With r2SCAN+rVV10, we obtain for the (110) surface of orthorhombic Cd3SeS2 (Cmc21) an ionization potential (IP) of 6.3 eV.